DFT results

## gas-phase reaction Te(vinyl)2 → Te(vinyl) + vinyl
ωB97M-V//PBE0-D3(BJ) results
remark: not checked against measurements
reaction enthalpy for bond cleavage at 298 K: 252.6 kJ/mol
reaction Gibbs energy, ΔrG, at T = 298 K and p = 1 bar: 202 kJ/mol
reaction Gibbs energy, ΔrG, at T = 500 K and p = 1 bar: 167 kJ/mol
reaction Gibbs energy, ΔrG, at T = 700 K and p = 1 bar: 133 kJ/mol

## gas-phase dissociation Ir(EtCp)(cod) → Ir(cod) + EtCp, cod: 1,5-cyclooctadiene
PBE0-D3(BJ)//ωB97X-D3(BJ) results
remark: not checked against measurements
bond cleavage energy at 0 K: 4.96 eV

## the gas-phase ion-pair formation e⁻ + RhF(OH) → RhF⁺ + OH⁻ + e⁻
r2SCAN-D4//ωB97X-D3(BJ) results
remark: not checked against measurements
thermochemical reaction threshold ΔE(0 K): 10.96 eV

## amorphous GaZnO_x (Ga/Zn = 1/1), Zn atom (bonded to 4 O; 3.76 Å from the defect) at an O vacancy holding two H (charge +2; as one H on metal and a hydroxyl; the missing O was bonded to 2 Ga and 2 Zn; nearest metals Ga at 1.8 Å, Zn at 2.6 Å, Zn at 2.9 Å, Ga at 3.0 Å and Zn at 3.1 Å)
DFT-r2SCAN results
remark: not checked against measurements; a learned potential made the glass; without the cell's charged background, about 0.2 eV higher per unit of positive charge; with the core hole its sign may differ
initial-state contribution to the Zn 1s binding energy shift from the average over Zn atoms in the defect-free film: -0.12 eV
change in the atom's initial-state Zn 1s binding energy on introducing the defect: 0.01 eV

## c-indium(III) oxide, point defect H_i, charge state +1, free-carrier scattering neglected
r2SCAN + T-matrix and Boltzmann transport results
remark: this method missed its lab check on dopants that give free carriers; the defect's scattering is probably a little low
kL (300 K, defect conc. 1e17 cm⁻³): 13.4 W/mK
κL at 300 K with 1 × 10¹⁸ defects/cm³: 13.4 W/mK
lattice thermal conductivity at 300 K for a defect concentration of 1 × 10¹⁹ cm⁻³: 13.4 W/mK
κL at 300 K with 1 × 10²⁰ defects/cm³: 12.8 W/mK
κL at 300 K with 1 × 10²¹ defects/cm³: 9.90 W/mK

## gaseous 4-FC6H4NH2⁺, doublet, cation of: 4-fluoroaniline
ωB97X-D3(BJ) results
lowest Hirshfeld spin population on one C atom that bears no H: 0.13
highest Hirshfeld spin population on one C atom that bears no H: 0.25
min. Hirshfeld spin on one CH group: -0.01
maximum Hirshfeld spin population on a single CH group: 0.15
net Hirshfeld spin population at the F site: 0.08

## an isolated pair of neutral H and Ag atoms, lowest electronic state found, the interaction energy over the bare nuclei's repulsion
scalar-relativistic r2SCAN results
remark: not checked against measurements
Coulomb screening factor for atoms 1.2 Å apart: -0.000842
Coulomb screening factor for atoms 1.3 Å apart: -0.00292

## Cu(111) (clean surface), H2O adsorbed on a full inhibitor layer of HCOOH (bound by HCOOH → CHO2* + ½ H2; 6.7 per nm²), lateral cell area: 1.48 nm²
r2SCAN+rVV10 results
remark: this method missed its lab check on layers' densities and losses; includes a rearrangement of the surface
adsorption energy of the intact molecule, negative when bound: -0.71 eV

## gaseous Y(NH2)2, name: diamidoyttrium
ωB97M-V without VV10//ωB97X-D3(BJ) results
remark: not checked against measurements
static isotropic electronic polarizability α_iso: 19.6 Å³

## the reaction Mo((CH3)3CNH)((CH3)3CN)(NH)* → Mo((CH3)3CNH2)((CH3)3CN)N* on Mo/N-terminated β-Mo2N(001)
harmonic transition-state theory on rev-vdW-DF2 results
remark: this method missed its lab check on barriers
log10 of the rate constant of the forward reaction in s⁻¹ at 200 °C: -7.5
log10 of the rate constant of the forward reaction in s⁻¹ at 300 °C: -3.9
log10 of the rate constant of the forward reaction in s⁻¹ at 400 °C: -1.4
log10(k_rev/s⁻¹) at 300 °C: 2.0

## Si(100)-(2×1), with one F on each dimer atom, C atom (in C7H5CoO2; bonded to O and Co) of reacted CoCp(CO)2 (inserted into a surface Si-Si bond), coverage 0.85 per nm²
PBEsol ΔSCF on r2SCAN+rVV10 geometries results
remark: its lab check passed, but had no case like this; other products may be lower; less sure, as electrons probably drifted into a level that the hole pulls down
C 1s binding energy (referenced to the vacuum level of the adsorbate-free surface, calibrated to one measured line): 292.26 eV

## 4H-silicon carbide (P63mc, no. 186), point defect O_i, 4H polytype, charge +1, spin 1/2, about Cs symmetry, nucleus: C with 4 Si at 1.85 to 1.90 Å, 2.78 Å from the atom with the most spin, mean of 2 alike
PBEsol on HSE06 geometries results
isotropic ¹³C hyperfine coupling constant: 18.2 MHz
dipolar part of the ¹³C hyperfine interaction, (A∥ − A_iso)/2: 3.94 MHz
spin density integrated over the atom's Voronoi cell: 0.037 electrons

## gas-phase reaction ZrCpCl3 → ZrCpCl2 + Cl
a collision-limit estimate on r2SCAN-D4//PBE0-D3(BJ) results
remark: not checked against measurements
upper-limit estimate of log10(k∞ / s⁻¹) at T = 200 °C: -32.9
upper-limit estimate of log10(k∞ / s⁻¹) at T = 300 °C: -24.1
upper-limit estimate of log10(k∞ / s⁻¹) at T = 400 °C: -17.9

## single Nb atom on unsupported 1H-phase MoS2 monolayer with one Mo atom removed, as adsorbed
r2SCAN+rVV10 results
remark: this method missed its lab check
perpendicular distance from the mid-plane of the sheet: 0.00 Å

## the reaction SiH3* → SiH2* + H* on Si-terminated C54-TiSi2(111)
rev-vdW-DF2 results
remark: not checked against measurements
reaction energy with each species adsorbed separately: -0.19 eV

## a free-standing (101) film of 8 cation layers cut from polar orthorhombic (Pca21) ZrO2, polar axis c, with 3 × (O added as a peroxide) on each face per 37 Å² cell
r2SCAN+rVV10 results
remark: not checked against measurements
average Bader charge on the cations of cation plane 7, counting from the surface with positive polarization charge: 2.65 e
average Bader charge on the cations of cation plane 8, counting from the surface with positive polarization charge: 2.64 e

## hexagonal zirconium (Zr) (P63/mmc, no. 194), I2-type BSF on (0001), biaxially compressed by 2% in the plane
LDA on r2SCAN geometries results
remark: not checked against measurements
planar fault energy: 169 mJ/m²

## aqueous Ga-Sb scission with HF as the etching species (Ga(OH)2(H2O)-SbH2 cluster for GaSb), 3 extra explicit H2O, [etchant] = 1 M, incoming ligand coordinates to the metal first
LC-ωPBE-D3(BJ)/SMD//B3LYP-D4 results
remark: this method missed its lab check; includes the metal's uptake of water; the metal may hold too few waters
G(product complex) − G(separated reactants) at 25 °C: -4.7 kJ/mol

## amorphous SiO2 bearing 4.1 OH groups per square nanometer, N atom (in C12H34N4Zr; bonded to 2 C and Zr; one of 2 alike) of reacted Zr(NEtMe)4 (turned into C12H34N4Zr (with H2 from the slab, on O)), at a coverage of 0.69/nm²
r2SCAN on r2SCAN+rVV10 geometries results
remark: one small patch, and a learned potential made the glass; the surface is metastable, as it has a lower form; other products may be lower
ground-state QTAIM charge of N: -1.29 e
atoms-in-molecules (AIM) charge on N with the core vacancy present and its charge counted: -1.21 e
gain in QTAIM electron population of the adsorbate due to the core hole (exaggerates the charge transfer): 0.11
max–min spread in initial-state N 1s chemical shifts among like atoms: 0.05 eV

## polar o-phase (Pca21) HfO2 (111) film with 3 layers of metal ions and vacuum on both sides, polar direction c, 45 Å² surface cell with 1 H⁺ attached to the negative face and 1 OH⁻ to the positive face
PBEsol on r2SCAN+rVV10 geometries results
remark: not checked against measurements; sensitive to the arrangement of H
E_vac at the face with positive polarisation charge referenced to E_vac at the face with negative polarisation charge: 0.37 eV

## Ta (Im-3m), step along [001] on the (110) surface, unreconstructed, one layer high, from the vicinal (210) surface with terraces 7.0 Å wide, for the Ta atom with 8 neighbours within 3.41 Å
DFT-PBEsol results
outward displacement from the bulk position normal to the vicinal surface: -0.28 Å
mean bond-length relaxation (d − d_bulk)/d_bulk: -3.6 %
centre of the occupied d band (εd − EF): -1.57 eV

## the reaction MoCl4(g) + 4/3 SiH3CH3(g) → Mo(s) + 4/3 SiCl3CH3(g) + 2 H2(g)
r2SCAN+rVV10//rev-vdW-DF2 results
remark: this method missed its lab check, putting depositions too far uphill
ZPE-uncorrected reaction energy (electronic energies only): -2.83 eV
Gibbs free energy of reaction at 200 °C and 1 bar partial pressure of each gas: -3.13 eV
Gibbs free energy of reaction at 300 °C and 1 bar partial pressure of each gas: -3.18 eV
Gibbs free energy of reaction at 400 °C and 1 bar partial pressure of each gas: -3.24 eV

## Ag(111) under 1.5% of biaxial compression
DFT-PBEsol results
work function Φ: 4.7 eV

## amorphous indium gallium zinc oxide with an atomic ratio of In:Ga:Zn = 1:3:6, O atom (neighbours Ga at 1.89 Å (which has 5 O), Ga at 1.90 Å (3 O), In at 2.16 Å (6 O), Zn at 2.32 Å (5 O); 3.0 Å from the defect) at an O vacancy holding one H (charge 0; as H on metal; the missing O was bonded to 1 Ga and 2 Zn; nearest metals Ga at 1.7 Å, Zn at 1.8 Å, Zn at 2.2 Å, Zn at 2.6 Å and Ga at 3.2 Å)
DFT-r2SCAN results
remark: a learned potential made the glass; this form is never the stable one in HSE06
spin-up minus spin-down s-electron count in the atomic PAW sphere: 0.004 electrons
np↑ − np↓ within the atomic PAW sphere: 0.032 electrons

## P21/c monoclinic phase of Hf0.5Zr0.5O2 with Al dopants at 6.25% of cation sites and charge-neutralizing O vacancies at 1.56% of sites, epitaxial constraint: polar phase (001), biaxial strain +1%, orientation of lowest energy for this phase, 1 SQS, Hf15Zr15Al2O63
DFT-r2SCAN results
remark: not checked against measurements
mean static relative permittivity at constant strain: 18.1
static relative permittivity perpendicular to the film, strain fixed, long and twofold axes in-plane: 20.9
mean high-frequency relative permittivity: 4.58
smallest principal component of the clamped static dielectric tensor: 15.3
intermediate principal component of the static permittivity tensor (clamped): 18.0
maximum principal value of the clamped static dielectric tensor (constant strain): 21.1

## cubic scandium trialuminide (Al3Sc) (Pm-3m, no. 221), unsupported Ø 0.8 nm nanowire with [100] axial orientation, made, 12-atom Al9Sc3 repeat unit, axial transport at 300 K
DFT-r2SCAN results
remark: not checked against measurements; another spin state competes
ballistic conductance Gb with EF shifted by -0.2 eV: 2.46 G₀
ballistic conductance Gb with EF shifted by -0.1 eV: 3.25 G₀
ballistic conductance Gb with EF shifted by +0.1 eV: 3.56 G₀
ballistic conductance Gb with EF shifted by +0.2 eV: 3.82 G₀

## bare Ru(0001), reaction HfCp(NMe2)3 → C11H22HfN3* + H* (by C-H scission; HfCp(NMe2)3 = (cyclopentadienyl)tris(dimethylamido)hafnium) at a full inhibitor layer of hexafluoroacetylacetone (enol) (bound by Hhfac → C5HO2F6* + ½ H2; 2.5 per nm²), 1.57 nm² cell, gas at 10 Pa
transition-state theory on r2SCAN+rVV10 results
remark: not checked against measurements; a product has no bond to the surface, and might desorb; an unconfirmed saddle; the inhibitors move aside, over an unknown barrier; with estimated vibrations
log10 of the reverse rate constant in s⁻¹ at 250 °C: 3.2

## Si3N4 on (001) silicon, Si atom (bonded to 3 N at 1.69 to 1.78 Å and 1 Si at 2.31 Å; 2.5 Å from the defect's centre; 1.2 Å into the amorphous Si3N4 from the interface) at an N vacancy (charge -1; 3.3 Å into the amorphous Si3N4 from the interface) in a stack
PBEsol ΔSCF on HSE06 geometries results
remark: atoms' shifts narrowly missed their lab check; one small model of the interface; the frozen core made Si's shifts 12% too large in test molecules; includes this model's interface dipole
Si 2p core-level shift relative to the mean binding energy inside defect-free Si: 0.82 eV
initial-state contribution to the Si 2p core-level shift relative to the mean line position inside the defect-free Si: 0.06 eV
final-state relaxation part of the Si 2p chemical shift vs. the average line inside defect-free silicon: 0.76 eV

## gas-phase ion-pair formation e⁻ + PH2(OSiMe3) → PH2⁻ + OSiMe3⁺ (rearranged) + e⁻
PBE0-D3(BJ)//ωB97X-D3(BJ) results
remark: not checked against measurements
thermochemical reaction threshold ΔE(0 K): 8.69 eV

## a 3-layer stack of MoSe2 in AbA BcB AbA stacking, sites lettered from the bottom, anions in capitals
DFT (LDA) results
remark: not checked against measurements
interlayer distance between the facing atomic planes of layers 1 and 2 from the bottom: 3.040 Å
interlayer distance between the facing atomic planes of layers 2 and 3 from the bottom: 3.040 Å

## amorphous Al2O3 with 7.2 OH per nm², C atom (bonded to 3 H and N; one of 4 alike) of intact adsorbed SiH2(NMe2)2, coverage 0.90 per nm²
r2SCAN ΔSCF on r2SCAN+rVV10 geometries results
remark: its lab check passed, but had no case like this; one small patch, and a learned potential made the glass; the surface is metastable, as it has a lower form
C 1s binding energy (referenced to the vacuum level of the adsorbate-free surface, calibrated to one measured line): 291.11 eV

## bare buckled-dimer Ge(100), p(2×2) cell, following chlorine adsorption to 6.3 × 10¹⁴ cm⁻², removal of one surface atom as GeCl2(g), lateral cell area of 1.28 nm²
RPBE//r2SCAN+rVV10 results
remark: not checked against measurements; an upper bound
E_rem, lowest value among the sites found, any ligands sourced from the surface: 1.76 eV